Simulation summary

When a neutral vacancy on the zirconium sublattice (site 3 of 4) in ScZr9In2 in P4/mmm (24 atoms per supercell) is calculated with r²SCAN, the D(E) averaged from about 0.4 eV below to about 0.4 eV above E_F is 1.043 states/eV per atom.

We ran TM on a (100)-oriented HgZnSeTe surface in Pmn2_1 (6.4 Å thick) and found that its CBM depth below vacuum is 3.94 eV.